When Mg2SiGeO6 in R3 is calculated with DFT-PBEsol, the mean electron mass is 0.40 m_e.

We ran DFT-r2SCAN on Sr2ScTaO6 in P4/mmm, #123 and found that its mean electron mass is 0.62 m_e.

We ran HLE17 on Mg2CuGaSe4 in I-42m, #121 and found that its mean electron mass is 0.22 m_e.

We ran PBEsol+D3(BJ) on RbNaZnS2 in C2/c, #15 and found that its mean electron mass is 0.26 m_e.

We ran MS-PBEl on ZrSiC2 in P63mc and found that its mean electron mass is 0.25 m_e.

We ran DFT-HSE06 on AgCu2PSe4 in I-42m, #121 and found that its mean electron mass is 0.14 m_e.

When CsHgBiF6 in P3, #143 is calculated with DFT-PBEsol, the mean electron mass is 1.97 m_e.

When ordered AlTe0.25S0.75 in Cm, #8 is calculated with r²SCAN+D3(BJ) (remark: doubtful), the mean electron mass is 0.60 m_e.

When CsNaO in P4/nmm is calculated with AM05, the mean electron mass is 0.35 m_e.

We ran MN15-L on CdZn2Te3 in Cc, #9 and found that its mean electron mass is 0.11 m_e.

When ordered ZrS0.5Te0.25Se1.25 in P1, #1 is calculated with HSE06+D3(BJ), the mean electron mass is 0.44 m_e.

When ordered Rb0.5K0.5ZnP in P-3m1, #164 is calculated with DFT-HSE06, the mean electron mass is 0.19 m_e.

We ran r²SCAN+D3(BJ)-ATM on BaGaAlTe4 in P4/nbm and found that its mean electron mass is 0.28 m_e.

We ran DFT-PBEsol on BaGa2SiN4 in I-42m, #121 (remark: doubtful: the gap is so narrow that the bands may be inverted) and found that its mean electron mass is 0.14 m_e.

We ran r²SCAN+rVV10 on Zr3TiN4O2 in Cm (remark: doubtful) and found that its mean electron mass is 1.16 m_e.

When Mg3BN3 (magnesium boron nitride) in P6_3/m, #176 is calculated with DFT-PBEsol, the mean electron mass is 0.31 m_e.

We ran DFT (LDA) on Cs2PtP2 in Cmcm, #63 and found that its mean electron mass is 0.57 m_e.

We ran DFT-PBEsol on Cu3VSSe3 in R3m, #160 and found that its mean electron mass is 1.50 m_e.

We ran r²SCAN+D3(BJ) on Li2MgI4 in Cmmm, #65 and found that its mean electron mass is 0.44 m_e.

When NbPtGa in F-43m, #216 is calculated with DFT (LDA), the mean electron mass is 0.10 m_e.

We ran DFT-r2SCAN on LiCdBiF6 in P3, #143 and found that its mean electron mass is 1.02 m_e.

When Mg3Cd3Se2Te4 in P3m1 is calculated with PBEsol+D3(BJ), the mean electron mass is 0.11 m_e.

We ran DFT-PBEsol on BeCdHgSe3 in P3m1, #156 (remark: doubtful: the gap is so narrow that the bands may be inverted) and found that its mean electron mass is 0.04 m_e.

We ran DFT (LDA) on CaTlO6I in P312, #149 and found that its mean electron mass is 0.39 m_e.